* W2IrPt intermetallic in No. 123: HSE06 hybrid DFT (remark: doubtful: it includes the strain energy of another functional's geometry) energy relative to the Pmm2 phase 48.29 meV per atom
* Hf2GaAl3 intermetallic in No. 166: HSE06 hybrid DFT density of states within about 0.2 eV of the Fermi energy 0.241 states/eV per atom
* tin platinum oxide SnPtO4 in No. 109: r2SCAN meta-GGA atomic volume 11 Å^3/atom
* MgZn3S2Te2 in No. 5: WC calculated minimum direct band gap 1.487 eV
* vanadium telluride VTe2 in No. 187: HSE06 hybrid DFT (remark: doubtful: it includes the strain energy of another functional's geometry) formation energy from the elements -0.5 eV/atom
* Zr3GeO8 in No. 121: r²SCAN+D3(BJ) static k value 23
* La2Co4SbAs3 in Amm2: PBEsol+SOC (remark: doubtful: it includes the strain energy of another functional's geometry) enthalpy of mixing ΔH_mix from the I4/mmm end members LaCo2As2 and LaCo2Sb2 9.255 meV per atom
* Zr4Si2CN in No. 164, -0.75% (0001) biaxial strain: r2SCAN meta-GGA (remark: without LO-TO splitting) ω_max(Γ) 564 cm^-1
* Zr2InS4 in P2/m: HSE06 hybrid DFT density of states within about 0.2 eV of the Fermi energy 0.318 states/eV per atom
* Pb5Se4Te in No. 166, under biaxial strain of +2% in the (0001) plane, other dimensions fixed: TASK calculated bandgap energy 1.5 eV
* TiIrCuAl6 intermetallic in No. 99: MS-PBEl formation energy from the elements -0.2 eV/atom
* In3Ga2Al2P7 in I-4m2, on the lattice of In3Ga2Al2As7: HSE06 hybrid DFT nearest-neighbor distance averaged over all atoms 2.519 angstrom, average of the 4 shortest interatomic distances from the P site 2.541 angstrom
* beryllium mercury sulfide BeHgS2 in No. 115: DFT-LDA atomic volume 19 Å^3/atom
* calcium indium telluride CaIn2Te4 in No. 87: DFT (PBEsol) hole effective mass mh* harmonically averaged over directions 0.267 m_0, shear modulus (VRH average) 9.93 GPa, Young's modulus E in the Hill approximation 24.89 GPa, elastic constant C11 31.90 GPa, elastic constant C12 8.87 GPa
* Ni6GeAs in P4/mmm: DFT (PBEsol) ρ(300 K) 28 μΩ-cm
* Sr3Ca3CoCu2Al3 in No. 8: SevenNet-0 (machine-learned potential) shear modulus (VRH average) 8.01 GPa, Young's modulus E in the Hill approximation 21.32 GPa, maximum phonon frequency at Γ (simulation cell) 275.3 cm^-1, enthalpy of mixing ΔH_mix from the R3m end members SrCaCuAl and SrCaCoAl 0.412 meV per atom, polycrystalline Poisson's ratio ν (Hill average) 0.330, polycrystalline longitudinal elastic wave velocity vl 3.286 km/s